Ti2Fe2Co2InGa (space group P-4m2); DFT (r2SCAN); ε_2 at 0.5 eV excluding the intraband (Drude) term: 93; ε_2 at 0.75 eV excluding the intraband (Drude) term: 52; ε_2 at 1 eV excluding the intraband (Drude) term: 35; ε_2 at 1.25 eV excluding the intraband (Drude) term: 26; ε_2 at 1.5 eV excluding the intraband (Drude) term: 18; ε_2 at 2 eV excluding the intraband (Drude) term: 17
cubic BiAuNi (space group F-43m, no. 216); DFT (r2SCAN); ε_2 at 0.5 eV excluding the intraband (Drude) term: 38; ε_2 at 0.75 eV excluding the intraband (Drude) term: 45; ε_2 at 1 eV excluding the intraband (Drude) term: 25; ε_2 at 1.25 eV excluding the intraband (Drude) term: 22; ε_2 at 1.5 eV excluding the intraband (Drude) term: 26; ε_2 at 2 eV excluding the intraband (Drude) term: 28
Ag2ZnGa (space group Fm-3m); DFT (r2SCAN); ε_2 at 0.5 eV excluding the intraband (Drude) term: 20; ε_2 at 0.75 eV excluding the intraband (Drude) term: 12; ε_2 at 1 eV excluding the intraband (Drude) term: 21; ε_2 at 1.25 eV excluding the intraband (Drude) term: 34; ε_2 at 1.5 eV excluding the intraband (Drude) term: 38; ε_2 at 2 eV excluding the intraband (Drude) term: 25
tetragonal Ni5ScP (space group P4/mmm, no. 123); DFT (r2SCAN); ε_2 at 0.5 eV excluding the intraband (Drude) term: 18; ε_2 at 0.75 eV excluding the intraband (Drude) term: 23; ε_2 at 1 eV excluding the intraband (Drude) term: 36; ε_2 at 1.25 eV excluding the intraband (Drude) term: 43; ε_2 at 1.5 eV excluding the intraband (Drude) term: 42; ε_2 at 2 eV excluding the intraband (Drude) term: 30
tetragonal InPt5Te (space group P4/mmm, no. 123); DFT (r2SCAN); ε_2 at 3 eV excluding the intraband (Drude) term: 13; ε_2 at 5 eV excluding the intraband (Drude) term: 6.6
BaCu6P2 (space group P4/mmm); DFT (r2SCAN); ε_2 at 3 eV excluding the intraband (Drude) term: 9.1; ε_2 at 5 eV excluding the intraband (Drude) term: 6.3
trigonal Ga2Ir2LaSr (space group P-3m1, no. 164); DFT (r2SCAN); ε_2 at 3 eV excluding the intraband (Drude) term: 12; ε_2 at 5 eV excluding the intraband (Drude) term: 4.7
monoclinic Sn2RhMg2 (space group C2/m, no. 12); DFT (r2SCAN); ε_2 at 3 eV excluding the intraband (Drude) term: 13; ε_2 at 5 eV excluding the intraband (Drude) term: 6.8
orthorhombic RhZr (space group Cmcm, no. 63); DFT (r2SCAN); ε_2 at 0.5 eV excluding the intraband (Drude) term: 66; ε_2 at 0.75 eV excluding the intraband (Drude) term: 35; ε_2 at 1 eV excluding the intraband (Drude) term: 23; ε_2 at 1.25 eV excluding the intraband (Drude) term: 20; ε_2 at 1.5 eV excluding the intraband (Drude) term: 20; ε_2 at 2 eV excluding the intraband (Drude) term: 22
tetragonal InHg2Li2 (space group P4/mbm, no. 127); DFT (r2SCAN); ε_2 at 3 eV excluding the intraband (Drude) term: 7.5; ε_2 at 5 eV excluding the intraband (Drude) term: 2.0
tetragonal NiLi2P2 (space group P4/mbm, no. 127); DFT (r2SCAN); ε_2 at 0.5 eV excluding the intraband (Drude) term: 9.6; ε_2 at 0.75 eV excluding the intraband (Drude) term: 3.5; ε_2 at 1 eV excluding the intraband (Drude) term: 2.9; ε_2 at 1.25 eV excluding the intraband (Drude) term: 2.6; ε_2 at 1.5 eV excluding the intraband (Drude) term: 2.7; ε_2 at 2 eV excluding the intraband (Drude) term: 3.8
tetragonal CuMgSi2As4 (space group I-4, no. 82); DFT (r2SCAN); ε_2 at 3 eV excluding the intraband (Drude) term: 10; ε_2 at 5 eV excluding the intraband (Drude) term: 11
trigonal Bi2AuPd (space group P-3m1, no. 164); DFT (r2SCAN); ε_2 at 0.5 eV excluding the intraband (Drude) term: 59; ε_2 at 0.75 eV excluding the intraband (Drude) term: 70; ε_2 at 1 eV excluding the intraband (Drude) term: 50; ε_2 at 1.25 eV excluding the intraband (Drude) term: 35; ε_2 at 1.5 eV excluding the intraband (Drude) term: 31; ε_2 at 2 eV excluding the intraband (Drude) term: 17
hexagonal Sn6Ta6Sc (space group P6/mmm, no. 191); DFT (r2SCAN); ε_2 at 0.5 eV excluding the intraband (Drude) term: 57; ε_2 at 0.75 eV excluding the intraband (Drude) term: 54; ε_2 at 1 eV excluding the intraband (Drude) term: 41; ε_2 at 1.25 eV excluding the intraband (Drude) term: 31; ε_2 at 1.5 eV excluding the intraband (Drude) term: 30; ε_2 at 2 eV excluding the intraband (Drude) term: 19
monoclinic ScCuTlS3 (space group P2_1/m, no. 11); DFT (r2SCAN); ε_2 at 0.5 eV excluding the intraband (Drude) term: 16; ε_2 at 0.75 eV excluding the intraband (Drude) term: 5.6; ε_2 at 1 eV excluding the intraband (Drude) term: 3.4; ε_2 at 1.25 eV excluding the intraband (Drude) term: 2.1; ε_2 at 1.5 eV excluding the intraband (Drude) term: 1.2; ε_2 at 2 eV excluding the intraband (Drude) term: 2.0
monoclinic InZrHf4 (space group C2/m, no. 12); DFT (r2SCAN); ε_2 at 3 eV excluding the intraband (Drude) term: 14; ε_2 at 5 eV excluding the intraband (Drude) term: 7.3
hexagonal Ti5GeSb3 (space group P6_3/mcm, no. 193); DFT (r2SCAN); ε_2 at 3 eV excluding the intraband (Drude) term: 13; ε_2 at 5 eV excluding the intraband (Drude) term: 11
hexagonal Ag2Ti (space group P6/mmm, no. 191); DFT (r2SCAN); ε_2 at 3 eV excluding the intraband (Drude) term: 9.9; ε_2 at 5 eV excluding the intraband (Drude) term: 6.8
ScZrIrAg (space group F-43m); DFT (r2SCAN); ε_2 at 0.5 eV excluding the intraband (Drude) term: 58; ε_2 at 0.75 eV excluding the intraband (Drude) term: 51; ε_2 at 1 eV excluding the intraband (Drude) term: 34; ε_2 at 1.25 eV excluding the intraband (Drude) term: 25; ε_2 at 1.5 eV excluding the intraband (Drude) term: 16; ε_2 at 2 eV excluding the intraband (Drude) term: 10
orthorhombic PtLu2 (space group Pnma, no. 62); DFT (r2SCAN); ε_2 at 3 eV excluding the intraband (Drude) term: 8.4; ε_2 at 5 eV excluding the intraband (Drude) term: 8.6
orthorhombic C3N (space group Cmmm, no. 65); r²SCAN+rVV10; ε_2 at 3 eV excluding the intraband (Drude) term: 2.7; ε_2 at 5 eV excluding the intraband (Drude) term: 2.0
tetragonal In4Au3PdLa2 (space group P-4m2, no. 115); DFT (r2SCAN); ε_2 at 0.5 eV excluding the intraband (Drude) term: 69; ε_2 at 0.75 eV excluding the intraband (Drude) term: 33; ε_2 at 1 eV excluding the intraband (Drude) term: 27; ε_2 at 1.25 eV excluding the intraband (Drude) term: 20; ε_2 at 1.5 eV excluding the intraband (Drude) term: 20; ε_2 at 2 eV excluding the intraband (Drude) term: 13
tetragonal Au8Pt4Ca (space group I4/mmm, no. 139); DFT (r2SCAN); ε_2 at 3 eV excluding the intraband (Drude) term: 11; ε_2 at 5 eV excluding the intraband (Drude) term: 5.3
VCr4Mn5 (space group P4/mmm); DFT (r2SCAN); ε_2 at 3 eV excluding the intraband (Drude) term: 16; ε_2 at 5 eV excluding the intraband (Drude) term: 10